{"compound": "non-crystalline SiC hydrogenated to 42 at.% H (cell formula Si40C44H60)", "system": "reaction Si-CH3 + H2S → Si-SH + CH4 of one molecule with one Si-CH3 bond, at one 1.89 Å Si–C bond chosen for a low-energy product, with the attacked Si bonded to 4 C and the leaving C bonded to 3 H and 1 Si at 104°, 109° and 122° to the bond", "method": "r²SCAN on r²SCAN+rVV10 geometries", "remark": "the same calculation in r2SCAN+rVV10 missed its lab check on reaction energies; the glass is a bond-switching model", "reaction energy E_rxn (w.r.t. the isolated molecule and bare glass, by-product outgassed, negative if downhill) [eV]": -0.92}
{"compound": "a-InGaO (In:Ga = 1:2)", "system": "In atom (bonded to 6 O; 2.61 Å from the defect) at interstitial H (charge -1; as a hydroxyl; nearest metals Ga at 2.5 Å, In at 2.6 Å, Ga at 2.8 Å, In at 2.9 Å and Ga at 2.9 Å)", "method": "LAK on r²SCAN geometries", "remark": "such values missed their lab check, which had only other elements; a learned potential made the glass; metals trap two of the electrons, and in HSE06 such forms are almost never as stable as charge +1; includes a lasting rearrangement of the glass; the sign means little, as η is near 1", "C_Q(¹¹⁵In) [MHz]": -130}